When TiNb4 (No. 69) is calculated with DFT-r2SCAN, the nearest neighbours (Nb–Nb) is 2.81 Å and the nearest neighbours (Ti–Ti) is 2.81 Å.

When Cs3TeF (No. 221) is calculated with r2SCAN+rVV10, the nearest neighbours (Cs–F) is 2.89 Å and the nearest neighbours (Cs–Te) is 4.08 Å.

When Heusler HoAg2In is calculated with DFT-r2SCAN, the nearest neighbours (Ag–In) is 2.99 Å and the nearest neighbours (Ho–Ag) is 2.99 Å.

When SrOsO3 (Pnma) is calculated with DFT-r2SCAN, the nearest neighbours (Os–O) is 2.01 Å and the nearest neighbours (Sr–O) is 2.49 Å.

When FeRh4ZnGa2 (No. 123) is calculated with DFT-r2SCAN, the nearest neighbours (Fe–Rh) is 2.58 Å, the nearest neighbours (Rh–Ga) is 2.58 Å and the nearest neighbours (Rh–Zn) is 2.59 Å.

When LaRhPdSn (No. 164) is calculated with DFT-r2SCAN, the nearest neighbours (Pd–Sn) is 2.73 Å, the nearest neighbours (Rh–Sn) is 2.73 Å and the nearest neighbours (La–Rh) is 2.95 Å.

We ran r2SCAN+U on ZnCoO3 (No. 15) and found that its nearest neighbours (Co–O) is 1.79 Å and its nearest neighbours (Zn–O) is 1.91 Å.

When BaAlB4O8(OH)·H2O (No. 15) is calculated with DFT-r2SCAN, the nearest neighbours (H–O) is 0.97 Å, the nearest neighbours (B–O) is 1.35 Å, the nearest neighbours (Al–O) is 1.80 Å and the nearest neighbours (Ba–O) is 2.64 Å.